r²SCAN gives slip by 1/3[-1-123] on (11-22) in Cd [P63/mmc] (remark: not checked against measurements) an unstable stacking fault energy γ_usf with in-plane relaxation also allowed of 332 mJ/m² and a u_max/u_slip on the γ-line, relaxed both normal to the plane and sideways of 0.78.
HSE gives a Si vacancy close to the interface of a Si₀.₇₅Ge₀.₂₅ epilayer pseudomorphically strained to Si(001) (7.6 angstroms inside the Si₀.₇₅Ge₀.₂₅ from interface 1, at a site with 1 Ge and 3 Si bonds) (remark: one site in one model; this method missed its lab check) an energy of the -1/-2 charge transition level above the valence-band maximum of silicon of 1.01 eV and a thermodynamic transition level (-1/-2), energy below the conduction band minimum of Si of 0.12 eV.
B2GP-PLYP-D3(BJ)//ωB97X-D3(BJ) predicts that the gas-phase dissociation HfCp2(OH) → HfCp(OH) + Cp (remark: not checked against measurements) has a 0 K bond dissociation energy of 4.55 eV.
r2SCAN+rVV10 gives ZrO₂, tetragonal, S.G. P42/nmc, 6.25% of cation sites occupied by Ti (lattice-matched to the polar phase's (111) plane under -2% biaxial strain, own minimum-energy orientation, cation disorder from a single Zr₃₀Ti₂O₆₄ SQS) (remark: this method missed its lab check) a relative energy (polar Pca2_1 film = 0) of -5.3 meV per formula unit.
B2GP-PLYP-D3(BJ)//ωB97X-D3(BJ) gives the gas-phase dissociative ionization e⁻ + SnMe(NMe2)3 → Sn(NMe2)3⁺ + CH3 + 2 e⁻ (remark: not checked against measurements) a thermodynamic threshold (T = 0 K) of 8.82 eV.
ωB97M-V//ωB97X-D3(BJ) gives the gas-phase dissociation Hf(NMe2)(OMe)⁺ → Hf(NMe2) + OCH3⁺ (rearranged) (remark: not checked against measurements) an E_diss at 0 K of 6.24 eV.
ωB97M-V/SMD//B3LYP-D4 gives aqueous Si-O scission with H₂F₃⁻ as the etching species (Si(OSiH₃)₂F-OSiH₃ cluster for SiO₂) (associative pathway, 3 additional explicit waters, etchant concentration 1 mol/L) (remark: this method missed its lab check; the change with temperature is unreliable) an activation free energy at 80 °C (largest rise from the reactants or any earlier minimum) of 57.2 kJ/mol and a log₁₀(k_TST/s⁻¹) per bond (80 °C, [etchant] = 1 M) of 4.4.
HSE06 (partly with r2SCAN force constants) + T-matrix and Boltzmann transport predicts that P on As's site in zinc-blende InAs [F-43m] (neutral, 1e20 defects/cm³) (remark: the same calculation in r2SCAN missed its lab check) has a κ_L at 200 K of 39.4 W/(m K), a κ_L at 400 K of 17.8 W/(m K) and a κ_L at 600 K of 10.9 W/(m K).
ωB97M-V/SMD//B3LYP-D4 gives the breaking of the germanium–germanium bond in GeH(GeH₃)(SiH₃)-GeH₃ (a molecular model of SiGe) by the OH⁻ ion in water (direct reaction in 1 M etchant without forming an adduct, 3 extra explicit solvent waters) (remark: this method missed its lab check) a ΔG of the reactant complex vs. separated reactants (25 °C) of 27.4 kJ/mol, a ΔG‡ relative to separated reactants at 25 °C (TS1: Ge–O forming, Ge–Ge breaking, H transfer) of 92.5 kJ/mol, an intermediate free energy referenced to the free reactants (bond broken, entering group bonded to the centre, 25 °C) of 86.5 kJ/mol, a G_rel of the 2nd TS (H transfer, 25 °C, reference: reactants at infinite separation) of 115.7 kJ/mol and a Gibbs free energy change from the separated reactants to the product complex at 25 °C of 44.4 kJ/mol.
HSE06 ΔSCF predicts that an Al atom (bonded to 4 O at 1.77 to 1.78 Å; 4.5 Å into the amorphous Al2O3 from the interface) in a stack of Al₂O₃ on the As-terminated (001) face of In₀.₅Ga₀.₅As (remark: atoms' shifts narrowly missed their lab check; one small model of the interface; the alloy is an ordered stand-in; the frozen core made Al's shifts 12% off in test molecules) has an Al 2p binding energy shift relative to the average inside the amorphous Al₂O₃ of 0.20 eV.
r²SCAN predicts that Pb-doped tetragonal (P42/nmc) Hf₀.₅Zr₀.₅O₂ with Pb on 6.25% of cation sites and compensating vacancies on 3.12% of O sites (stress-free, Hf₁₅Zr₁₅Pb₂O₆₂ SQS supercell, one configuration) (remark: the same calculation in r2SCAN+rVV10 missed its lab check; the tetragonal cell is distorted, and is tetragonal only on average) has a mean static dielectric constant at fixed strain of 29.2, a smallest principal static relative permittivity, strain-clamped of 25.5, an intermediate principal component of the static permittivity tensor (clamped) of 29.3 and a highest principal static relative permittivity at constant strain of 32.9.
HSE06 on r2SCAN+rVV10 geometries gives a free-standing (112) film of 8 cation layers cut from tetragonal (P42/nmc) HfO2 (indexed on a 3.6 × 3.6 × 5.2 Å cell, with 1 × (3 O replaced by 2 N) on each face per 36 Å² cell) (remark: not checked against measurements; the film left that phase as it relaxed, and what it became depends on the search; the k-mesh can miss a band edge) an ionisation energy I measured to the upper of the slab's two vacuum levels of 6.06 eV, an ionization potential (IP) at the face with the lower vacuum level of 6.03 eV, an EA (higher-vacuum-level surface) of 1.24 eV, a χ (surface with lower E_vac) of 1.21 eV and a theoretical E_gap (counting any surface states) of 4.8 eV.
LAK on r2SCAN geometries predicts that an O atom (bonded to 2 In and 2 Zn; 3.48 Å from the defect) at interstitial H (charge -1; as a hydroxyl; nearest metals In at 2.7 Å, In at 2.7 Å, In at 2.9 Å, In at 3.1 Å and Zn at 3.1 Å) in amorphous In-Zn-O with In:Zn = 1:1 (remark: such values missed their lab check; a learned potential made the glass; it may ionize in a larger cell; metals trap two of the electrons, and in HSE06 such forms are almost never as stable as charge +1; includes a lasting rearrangement of the glass) has an electric quadrupole coupling constant C_Q of the O-17 nucleus of -3.20 MHz.
r2SCAN on HSE06 geometries predicts that a complex of an Al vacancy and Al-site C in alpha-aluminum(III) oxide [R3̄c] (charge +2, spin 2, about C1 symmetry, nucleus: O with 4 Al at 1.86 to 2.06 Å, 2.41 Å from the atom with the most spin) (remark: the ground state is unsure) has a ¹⁷O NQCC of -1.34 MHz and a site spin magnetisation (Voronoi-cell integration) of 0.182 electrons.
ωB97M-V//ωB97X-D3(BJ) gives the gas-phase dissociative ionization e⁻ + SiMe2(SiMe3) → SiMe2 + SiMe3⁺ + 2 e⁻ (remark: not checked against measurements) a thermodynamic threshold (T = 0 K) of 8.31 eV.
r2SCAN+rVV10 gives tetragonal (P42/nmc) Hf0.5Zr0.5O2 with Ga on 6.25% of the cation sites and compensating vacancies on 1.56% of the O sites (stress-free, one quasi-random Hf15Zr15Ga2O63 cell) a mean net Bader charge of Ga of 1.99 e, a mean net Bader charge of Hf of 2.73 e, a mean net Bader charge of Zr of 2.70 e and a mean net Bader charge of O of -1.35 e.
PBEsol + Landauer transport predicts that the Σ37 (610)[001] symmetric tilt grain boundary in bcc W (remark: the same calculation in r2SCAN missed its lab check) has a resistance-area product of 0.671 fΩ m², a mean electron reflection probability of 39.2 % and a conductance per area from the Landauer formula of 0.5845 ×10¹⁵ S/m².
r2SCAN+rVV10 predicts that wurtzite GaN with Mg on 8.33% of the cation sites and Ti on 8.33% of the cation sites ((0001) film at +2% biaxial strain, one quasi-random Ga40Mg4Ti4N48 cell) has a mass density of 5.491 g/cc, an effective polar phonon frequency (⊥ c) of 518 cm-1 and an effective polar phonon frequency along c of 488 cm-1.
DD-PBE0 predicts that a single H2O inserted into amorphous In-Ga-Zn oxide (3:1:1 cation ratio) as an intact molecule or an OH pair (at a site beside a void where it rests at charge 0 as two hydroxyls, with O bonded to In at 2.20 Å, In at 2.21 Å, In at 2.42 Å, and O bonded to Ga at 1.88 Å, In at 2.16 Å, Fermi level at the conduction band minimum, against water vapour) (remark: a learned potential made the glass; not checked against measurements, and a related check on crystals missed; without dispersion; one site in one model) has an energy of formation for charge state 0 of -1.06 eV.
HSE06 on r2SCAN+rVV10 geometries gives La-doped wurtzite Ga₀.₇₅Sc₀.₂₅N with La on 4.17% of cation sites (fully relaxed, one Ga₃₄Sc₁₂La₂N₄₈ SQS, lowest unconstrained polarization switching pathway found for 48 f.u.) (remark: not checked against measurements) a polarization reversal barrier of 78.1 meV per formula unit.
RPBE//r2SCAN+rVV10 gives the etch step *RuF + *F → RuF2(g) (the Ru is an adatom, and takes F from the terrace) on Ru(0001) with 1.0 F per nm² on its terrace (1.01 nm² cell) (remark: not checked against measurements; a higher saddle may lie on the way) an E_a of 0.53 eV and a reverse activation energy from the adsorbed products of 0.19 eV.
ωB97M-V//r2SCAN+rVV10 predicts that the reaction [C6H5S]* + Mo(CO)6 → [C6H5S]Mo(CO)5* + CO at a full inhibitor layer of benzenethiol (bound by PhSH + NH2* → C6H5S* + NH3; 3.4 per nm²), less one molecule per cell, on a-Si₃N₄ with an areal density of 4.3 per nm² for NH₂ and 4.3 per nm² for NH (surface cell area 1.16 nm²) (remark: not checked against measurements; from a constrained structure, not a true saddle; its edge-sharing tetrahedra may be unusually reactive; one patch of a glass that a learned potential made; the slab has a lower form) has a TS energy relative to separated reactants of 1.74 eV and an activation barrier from the adsorbed state of 2.26 eV.
PBE0-D3(BJ)//ωB97X-D3(BJ) gives gaseous VBr2 (name: vanadium dibromide) (remark: not checked against measurements) a vertical ionization energy of 9.14 eV, an adiabatic ionization energy of 8.84 eV, a vertical electron affinity of 1.69 eV, an adiabatic electron affinity of 1.82 eV and a vertical detachment energy of the anion of 2.04 eV.
ωB97M-V/C-PCM//B3LYP-D4 gives the aqueous cleavage of the Si-O bond of SiH-O at a corner of the cage Si4O6, whose other corners bear H (a cluster model of hydrogen silsesquioxane) by HF with H3O⁺ (3 more waters included explicitly, 1 mol dm⁻³ etchant with its components already associated, proceeds associatively) (remark: this method missed its lab check; in ωB97M-V/SMD it lies below a neighboring minimum, so is no barrier from that side) a free energy of the second transition state (Si–O bond breaking and 2 hydrogen transfers) with respect to the isolated reactants at 25 °C of 44.6 kJ/mol.
r2SCAN+rVV10 predicts that hydroxyl-terminated monoclinic-phase ZrO₂(1̄11) carrying 4.5 bridging OH groups per nm², after 1.5 OH groups per nm² were each replaced by one F (1.33 nm² supercell) (remark: from a provisional projection) has a F-Zr ICOHP (avg.), added F attached to 1 Zr of -4.54 eV and a mean F-Zr bond order (ICOBI) for added F bonded to 1 Zr of 0.53.
B3LYP-D4/C-PCM predicts that splitting of Si(OSiH₃)₂(CH₃)–OSiH₃ (a cluster mimicking low-k organosilica) at the Si–O bond by HCl under aqueous conditions (extra explicit H2O: 3, etchant: 1 mol/L, preassociated, pathway: direct, no adduct) (remark: this method missed its lab check) has a free energy difference at 25 °C between the two points that fix the ωB97M-V barrier (upper minus lower) of 101.3 kJ/mol.
ωB97M-V//r2SCAN+rVV10 predicts that the reaction Zr(CH3)* + F* + Al(CH3)3(g) → Zr(CH3)2* + AlF(CH3)2(g) at the added Zr atom (originally bonded to 6 F) on β-ZrF₄(100) + 1 ZrF₄ unit (1.54 nm² supercell) (remark: not checked against measurements) has an energy change on ligand uptake of 0.23 eV.
scalar-relativistic r2SCAN predicts that a neutral Sc atom interacting with a neutral Ru atom in vacuum (Ru → Sc (at rest), vs. E_lab, classical scattering on the repulsive part of V(r), lowest state found) (remark: not checked against measurements) has a nuclear stopping cross-section S_n(E) at E = 325 eV of 500 eV Å², a nuclear stopping cross-section S_n(E) at E = 974 eV of 980 eV Å², a nuclear stopping cross-section S_n(E) at E = 3248 eV of 1840 eV Å² and a nuclear stopping cross-section S_n(E) at E = 9745 eV of 2780 eV Å².
GGA-PBEsol predicts that Ce-doped m-HfO₂ (P21/c, 12.5% of cation sites) with layer-by-layer dopant filling of adjacent cation planes normal to the polar phase's c axis (fully relaxed Hf₂₈Ce₄O₆₄ supercell) (remark: not checked against measurements) has a theoretical E_gap (counting any defect levels) of 2.1 eV.
LAK on r2SCAN geometries gives an In atom (neighbours O at 2.09, 2.10, 2.12, 2.15 and 2.20 Å; nearest metal Zn at 2.87 Å; 2.54 Å from the defect) at interstitial H (charge 0; as H on metal; nearest metals Zn at 2.2 Å, In at 2.5 Å, In at 2.6 Å, In at 2.9 Å and Zn at 3.0 Å) in amorphous In-Zn-O with In:Zn = 1:2 (remark: a learned potential made the glass; the structure isn't a minimum in HSE06; the isotropic part lacks core polarization; this form is never the stable one in HSE06) a Fermi contact term for ¹¹⁵In of -97.0 MHz, a ¹¹⁵In A-tensor principal value (smallest by absolute value) of -94.0 MHz, an intermediate-magnitude principal value of the ¹¹⁵In hyperfine tensor of -98.0 MHz and a ¹¹⁵In A-tensor principal value (largest by absolute value) of -100 MHz.
ωB97M-V//PBE0-D3(BJ) predicts that the gas-phase reaction BiH2(NHMe) → BiH3 + HN=CH2 (remark: not checked against measurements) has an enthalpy of reaction at 298 K of 75.1 kJ/mol, a ΔG_rxn at 298 K and 1 bar of 33 kJ/mol, a ΔG_rxn at 500 K and 1 bar of 4 kJ/mol and a ΔG_rxn at 700 K and 1 bar of -24 kJ/mol.
HSE06 (partly with r2SCAN force constants) + T-matrix and Boltzmann transport predicts that Sc on Si's site in 4H-SiC [P63mc] (4H polytype, quasi-cubic (k) Si site, charge -1, no free-carrier scattering, 1e20 defects/cm³, averaged over directions) (remark: the same calculation in r2SCAN missed its lab check on dopants that give free carriers; the defect's scattering is probably a little low; from a small supercell, whose images affect the defect strongly) has a κ_L at 200 K of 382 W/(m K), a κ_L at 400 K of 161 W/(m K) and a κ_L at 600 K of 108 W/(m K).